r²SCAN ΔSCF run on amorphous InGaZnO₄ with a low mass density of 4.75 g cm⁻³, nearest metal to an H on metal at an O vacancy holding one H (charge +1) (remark: not checked against measurements; a learned potential made the glass; without the cell's charged background, about 0.2 eV higher per unit of positive charge) finished: Zn 2p core-level shift (CLS) averaged over 4 Zn sites and referenced to the mean Zn binding energy in the defect-free film = 0.30 eV, ΔE_B(Zn 2p) relative to the Zn average in the defect-free film (minimum of 4 Zn sites) = -0.02 eV, E_b(Zn 2p, highest of 4 Zn sites) − E_b(Zn 2p, defect-free film mean) = 0.60 eV